Calculated properties

With r²SCAN, we obtain for Li2Cu2O3 [Immm, no. 71] a crystal density of 4.16 g cm⁻³ and a cohesive energy per atom of 4.06 eV per atom.
Calculations on ScSeBr [R3m, no. 160] with r²SCAN+rVV10 yield a heat of formation of -1.92 eV per atom.
Calculations on CH9P2O2N [P1, no. 1] with r²SCAN+rVV10 yield a heat of formation of -0.51 eV per atom.
Calculations on RbY3Te5 [C2/m] with HSE yield a theoretical min. direct gap of 1.64 eV.
With an independent-particle absorption spectrum (r²SCAN+rVV10, shifted to HSE06's gap), we obtain for Cu3Hg2S2Cl3 [C2/m] (gap: HSE06, wavelength: 589, thickness: 500) a theoretical absorption onset relative to the band gap of 0.16 eV, a spread of the absorption onset energy E_onset between polarisations of 0.62 eV, an absorption coefficient at 589 nm of 2.95 per μm, a photovoltaic efficiency limit for an absorber thickness of 500 nm of 20.8 %, a refractive index at 589 nm of 2.66 and an optical birefringence at 589 nm of 0.449.
Calculations on rubidium tetrafluoroaurate (RbAuF4) [I4/mcm, no. 140] with the Bethe-Salpeter equation (on r²SCAN's bands) yield a S1 exciton binding energy (BSE) of 4.502 eV, an offset above S1 of the lowest singlet exciton that is not optically dark of 2577 meV and an energy of the lowest singlet exciton relative to the lowest triplet of 477.1 meV.
With r²SCAN+rVV10, we obtain for CdIrTe2Cl [Pca2_1, no. 29] a magnetic moment per atom of 0.00 μB/atom.
Calculations on cobalt(II) sulfide (CoS) [P6_3mc, no. 186] with r²SCAN yield a largest local moment of 2.18 μ_B, a net magnetization of 0.00 T and a min(E_non-FM) − EFM of -196 meV per magnetic atom.
With DD-r²SCANH with spin-orbit coupling, we obtain for GaSeBr [Pnma, no. 62] an Eg^dir − Eg (DD-r2SCANH) of 0.00 eV.
With r²SCAN, we obtain for NaIn2F7 [C2, no. 5] a magnetic moment per atom of 0.00 μB/atom.
Calculations on KAuBr4 [P2_1/c, no. 14] with r²SCAN+rVV10 yield a crystal density of 4.94 g cm⁻³, a formation energy with respect to competing phases of -35 meV per atom and a cohesive energy per atom of 2.61 eV per atom.
With r²SCAN, we obtain for LiRuO3 [R-3] a crystal density of 5.36 g cm⁻³ and a cohesive energy per atom of 4.74 eV per atom.
Calculations on ScTiFe4 [P6_3mc, no. 186] with r²SCAN yield a heat of formation of -0.20 eV per atom.
With r²SCAN, we obtain for Li2RhPb [R-3m, no. 166] a mean atomic volume of 16.5 A^3/atom.
With GGA-PBE, we obtain for beta-NaFeO2-type zinc germanium nitride a magnetic moment per atom of 0.00 μB/atom.
With GGA-PBE, we obtain for CrRuAs [Pnma, no. 62] a heat of formation of -0.14 eV per atom.
Calculations on Gd2MnCl [P3m1, no. 156] with GGA-PBE yield a crystal density of 6.16 g cm⁻³, a formation energy with respect to competing phases of 33 meV per atom, a cohesive energy per atom of 3.93 eV per atom and a DOS at EF of 0.79 per eV per atom.
With r²SCAN+U+rVV10, we obtain for KMnO2 [Pnma, no. 62] a crystal density of 3.95 g cm⁻³.
With a learned potential, at 300 K with vibrations, on a structure that the potential relaxed and DFT didn't, we obtain for zincblende magnesium selenide a vibrationally corrected equilibrium volume at 300 K (machine learning interatomic potential) of 25.99 A^3/atom.
Calculations on elpasolite K2NaScF6 with r²SCAN yield an ε∞ (r2SCAN) of 2.03.
Calculations on LiU2O6 [R3, no. 146] with r²SCAN+U yield a mean atomic volume of 14.1 A^3/atom.
With r²SCAN, we obtain for diphosphorus triselenide (P2Se3) [I2_13, no. 199] a magnetic moment per atom of 0.00 μB/atom.
With r²SCAN, we obtain for Ti2NiB2 [Immm] a magnetic moment per atom of 0.00 μB/atom.
With r²SCAN+U+rVV10, we obtain for Li2TiCl4 [Imma, no. 74] a mean atomic volume of 20.3 A^3/atom.
Calculations on Hg2HfI6 [R-3] with GGA-PBE yield a crystal density of 4.83 g cm⁻³, a formation energy with respect to competing phases of 21 meV per atom and a cohesive energy per atom of 2.23 eV per atom.
Calculations on HgPdS2 [P21/c] with r²SCAN yield a K0 of 50 GPa.
Calculations on LuCuSe2 [P2_1/c, no. 14] with Slack's formula on r²SCAN+rVV10's elastic constants yield a κL (Slack, 300 K) of 2.8 W/m-K.
With r²SCAN, we obtain for PdCuSn [Pnma] a heat of formation of -0.21 eV per atom.
With r²SCAN+D4, we obtain for sulfuryl chloride (SO2Cl2) [Fdd2, no. 43] a heat of formation of -0.85 eV per atom.
With GGA-PBEsol, we obtain for elpasolite Rb2NaYbF6 (remark: the magnetic order is undecided) a largest local moment of 0.91 μ_B, a net magnetization of 0.07 T, a spin polarization ratio at the Fermi energy (absolute value) of 100 % and a min(E_non-FM) − EFM of 2 meV per magnetic atom.
Calculations on Hf3AuN [R-3c, no. 167] with GGA-PBE yield a crystal density of 14.45 g cm⁻³, a cohesive energy per atom of 6.43 eV per atom and a DOS at EF of 0.62 per eV per atom.
Calculations on L12 FePt3 [Pm-3m] with GGA-PBE yield a magnetic moment per atom of 0.00 μB/atom. As measured, FePt3 (disordered fcc, Fm-3m) has a saturation moment per atom of 1 μB (disordered by cold working, low temperature).